DFT results

1. InMnTi₂(110) slab (P4/mmm), t_film = 6.4 Å: MACE-MPA-0 (machine-learned potential) surface energy σ 1.65 J m-2
2. Cr3C (Pnma), (010) surface, 6.6 Å film: PBEsol surface energy σ 3.75 J m-2
3. SnIrMnTi(110) slab (F-43m), t_film = 4.4 Å: PBEsol (remark: doubtful) surface energy σ 1.69 J m-2
4. EuGa2Al2 (I4/mmm), (100) surface, 8.4 Å film: HSE06 (remark: doubtful: it includes the strain energy of another functional's geometry) surface energy σ 0.89 J m-2
5. SnGa₅Ti₄(110) slab (P4/m), t_film = 17.9 Å: PBEsol surface energy σ 2.06 J m-2
6. Mg₂SiO₄(001) slab (Fddd), t_film = 5.4 Å: r2SCAN surface energy σ 1.20 J m-2
7. Cd₂MgO₃(100) slab (Cmc2₁), t_film = 10.5 Å: HSE06 surface energy σ 0.90 J m-2
8. ScZrTi2P2 (I4mm), (100) surface, 3.7 Å film: HSE06 (remark: doubtful: it includes the strain energy of another functional's geometry) surface energy σ 2.09 J m-2
9. LaO₂(010) slab (C2/m), t_film = 8.2 Å: HSE06 surface energy σ 0.97 J m-2
10. Ga₄PdRh₂Y(11-20) slab (R-3m), t_film = 10.5 Å: PBEsol surface energy σ 1.45 J m-2
11. Pd₂YSi(10-10) slab (P6₃/mmc), t_film = 14.7 Å: r²SCAN+D3(BJ)-ATM surface energy σ 1.92 J m-2
12. MoTi₂C₃(001) slab (Pnma), t_film = 9.1 Å: r2SCAN surface energy σ 3.35 J m-2
13. Cs2S (Pnma), (110) surface, 13.5 Å film: r2SCAN surface energy σ 0.21 J m-2
14. TaPt (P4/mmm), (101) surface, 18.4 Å film: MACE-MPA-0 (machine-learned potential) surface energy σ 2.05 J m-2
15. Nb3Cr (Fm-3m), (110) surface, 11.2 Å film: HSE06 (remark: doubtful: it includes the strain energy of another functional's geometry) surface energy σ 2.44 J m-2
16. Bi₆AuPd₃Sb₂(0001) slab (R-3), t_film = 7.9 Å: MS-B86bl (remark: doubtful: it includes the strain energy of another functional's geometry) surface energy σ 0.35 J m-2
17. Fe₇Ta₆ mu phase(10-11) slab, t_film = 4.1 Å: PBEsol surface energy σ 3.37 J m-2
18. RuTa₁₁(001) slab (Immm), t_film = 20.6 Å: PBEsol surface energy σ 2.76 J m-2
19. In₂Te₃(10-11) slab (R-3c), t_film = 6.1 Å: vdW-DF (remark: doubtful: it includes the strain energy of another functional's geometry) surface energy σ 0.05 J m-2
20. Ti3NiS6 (R-3), (11-20) surface, 5.8 Å film: r2SCAN surface energy σ 0.65 J m-2
21. Al4N3P (P3m1), (11-20) surface, 6.5 Å film: optB88-vdW (remark: doubtful: it includes the strain energy of another functional's geometry) surface energy σ 1.14 J m-2
22. Nb₁₁Ta(001) slab (Immm), t_film = 9.8 Å: MACE-MPA-0 (machine-learned potential) surface energy σ 2.22 J m-2
23. FeTeO3F (P21/c), (001) surface, 18.5 Å film: PET-OMat-S (machine-learned potential) (remark: not the ground state) surface energy σ 1.22 J m-2
24. Ga₃InN₂As₂(010) slab (Cm), t_film = 3.6 Å: LDA (remark: doubtful: it includes the strain energy of another functional's geometry) surface energy σ 0.12 J m-2
25. Ga₂Mg(110) slab (I4/mmm), t_film = 10.7 Å: GAM surface energy σ 0.69 J m-2
26. RuWV₄(101) slab (P4/mmm), t_film = 11.3 Å: HSE06 (remark: doubtful: it includes the strain energy of another functional's geometry) surface energy σ 3.27 J m-2
27. PtLa(110) slab (Fm-3m), t_film = 12.6 Å: PBEsol surface energy σ 1.11 J m-2
28. MoV₆(100) slab (C2/m), t_film = 17.8 Å: r²SCAN+SOC surface energy σ 3.04 J m-2
29. Co2Se3 (R-3c), (0001) surface, 7.7 Å film: HSE06 (remark: doubtful: it includes the strain energy of another functional's geometry) surface energy σ 0.23 J m-2
30. NbLi₃O₄(100) slab (I4/mmm), t_film = 4.1 Å: PBEsol surface energy σ 0.46 J m-2
31. VN(110) slab (I4₁md), t_film = 7.5 Å: WC (remark: doubtful: it includes the strain energy of another functional's geometry) surface energy σ 3.42 J m-2
32. YCo2Si2 (I4/mmm), (100) surface, 9.6 Å film: r2SCAN surface energy σ 2.34 J m-2